| crystal | symmetry | case | functional | result |
|---|---|---|---|---|
| Sr2Cu5Al5 | Cmmm | - | DFT (r2SCAN) | spin polarisation of the current, negative for the minority spin 0.00 %; lowest plasma frequency of any direction 4.39 eV; highest plasma frequency of any direction 5.27 eV; resistivity times mean free path 14.4 10⁻¹⁶ Ω m²; resistivity times mean free path, along the best axis 13.1 10⁻¹⁶ Ω m²; resistivity times mean free path, along the worst axis 16.2 10⁻¹⁶ Ω m² |
| ZrSc3O | P4/mmm, No. 123 | - | DFT (r2SCAN) | bulk modulus 85 GPa |
| SnIn2Ag8 | C2/m, No. 12 | - | DFT (r2SCAN) | adsorption energy of H2O by r2SCAN -0.24 eV; adsorption energy of NH3 by r2SCAN -0.38 eV; adsorption energy of H2O less that of NH3 by r2SCAN 0.142 eV |
| HfOsGe | P-62m | (21-31) surface | DFT (r2SCAN) | surface energy 2.18 J/m² |